First-principles data

* phosphorene on ZrSeS: r2SCAN+rVV10 with HSE06 band edges conduction band offset of phosphorene with respect to ZrSeS 0.950 eV
* 2D heterostructure WSi2N4/WTeSe: r2SCAN+rVV10 with HSE06 band edges conduction band offset of WSi2N4 with respect to WTeSe 0.925 eV
* 2D heterostructure SnS2/HfS2: r2SCAN+rVV10 with HSE06 band edges conduction band offset of SnS2 with respect to HfS2 -0.0543 eV
* 2D heterostructure GeI2/MoSe2: r2SCAN+rVV10 with HSE06 band edges conduction band offset of GeI2 with respect to MoSe2 0.225 eV
* 2D heterostructure MgPSe3/ZrNI: r2SCAN+rVV10 with HSE06 band edges conduction band offset of MgPSe3 with respect to ZrNI 0.663 eV
* 2D heterostructure PtTe2/MoTe2: r2SCAN+rVV10 with HSE06 band edges conduction band offset of PtTe2 with respect to MoTe2 -0.110 eV
* 2D heterostructure BN/Sb2Te3: r2SCAN+rVV10 with HSE06 band edges conduction band offset of BN with respect to Sb2Te3 3.41 eV
* WSi2N4 on GaS: r2SCAN+rVV10 with HSE06 band edges conduction band offset of WSi2N4 with respect to GaS 0.557 eV
* 2D heterostructure HfSSe/PtSTe: r2SCAN+rVV10 with HSE06 band edges conduction band offset of HfSSe with respect to PtSTe -0.896 eV
* 2D heterostructure TiNBr/WSi2N4: r2SCAN+rVV10 with HSE06 band edges (remark: unreliable, as it has next to no gap) conduction band offset of TiNBr with respect to WSi2N4 -1.95 eV
* 2D heterostructure Bi2Te3/CdI2: r2SCAN+rVV10 with HSE06 band edges conduction band offset of Bi2Te3 with respect to CdI2 -1.44 eV
* 2D heterostructure MoSeTe/MoS2: r2SCAN+rVV10 with HSE06 band edges conduction band offset of MoSeTe with respect to MoS2 0.683 eV
* 2D heterostructure MgCl2/WSi2N4: r2SCAN+rVV10 with HSE06 band edges conduction band offset of MgCl2 with respect to WSi2N4 1.16 eV
* 2D heterostructure InOCl/GaS: r2SCAN+rVV10 with HSE06 band edges conduction band offset of InOCl with respect to GaS -0.961 eV
* 2D heterostructure CH/PtSeS: r2SCAN+rVV10 with HSE06 band edges conduction band offset of CH with respect to PtSeS 3.49 eV
* 2D heterostructure MoTe2/PdSe2: r2SCAN+rVV10 with HSE06 band edges conduction band offset of MoTe2 with respect to PdSe2 -0.0801 eV